Simulation summary

interstitial Cl in a stack of amorphous Al2O3 between Ru(0001) electrodes, 2.0 Å from the electrode's outer plane at interface 1, 10.5×10¹³ per cm²
functional: DFT (r2SCAN)
remark: one site in one model; not checked against measurements
formation energy with EF at the electrode Fermi level, relative to Cl2 molecules: -2.59 eV

La-for-Zr substitution in the TiN(001)/a-ZrO2/TiN(001) stack (excess O: 5.2 nm⁻²), interface 1, 2.7 Å from the electrode's outermost plane, site bonded to 1 N and 6 O, 8.6×10¹³ /cm²
functional: hybrid DFT (HSE06)
remark: one site in one model; a hybrid's energy for a metal is a doubtful reference; not checked against measurements
formation energy E_form at the metal electrode's Fermi level (chemical potentials from dhcp La and hcp Zr): 0.10 eV

Hf-site Sc in O-enriched Mo(110)/m-HfO2(010)/Mo(110) (+5.6 O/nm²), monoclinic HfO2 region, 3.2 Å away from the last atomic plane of the electrode at interface 1, bonded to 7×O, 9.4×10¹³ cm⁻²
functional: hybrid DFT (HSE06)
remark: one site in one model; a hybrid's energy for a metal is a doubtful reference; not checked against measurements
defect formation energy with EF at the electrode Fermi level, relative to bulk hcp Sc and hcp Hf: -0.21 eV

La_Hf substitutional defect in an Ru(0001)/amorphous HfO2/Ru(0001) metal-insulator-metal stack, in a-HfO2, 5.4 Å from the outermost atomic plane of the electrode at interface 1, coordinated by 8 O, 10.5×10¹³ cm⁻²
functional: LAK
remark: one site in one model; includes a wider rearrangement of the stack; far spins add noise; not checked against measurements
formation energy E_form at the metal electrode's Fermi level (chemical potentials from dhcp La and hcp Hf): 1.95 eV

Ti vacancy in a stack of monoclinic HfO2(001) between TiN(111) electrodes, in the terminating plane of the electrode at interface 1, site with 1 Hf, 3 N and 1 O bonded neighbors, sheet density 6.3×10¹³ cm⁻²
functional: LAK
remark: one site in one model; the defect moves or rebonds away from this site; not checked against measurements
formation energy at the electrode Fermi level, referenced to hcp Ti: 1.64 eV

Al-for-N substitution in the TiN(001)/a-Ta2O5/TiN(001) stack (excess O: 5.2 nm⁻²), 1.5 Å from the electrode's outer plane at interface 1, at a site bonded to 5 Ti, 8.6×10¹³ per cm²
functional: DFT-PBEsol
remark: one site in one model; the defect moves or rebonds away from this site; includes a wider rearrangement of the stack; not checked against measurements
formation energy at the electrode's Fermi level (against fcc Al and N2 molecules): 0.88 eV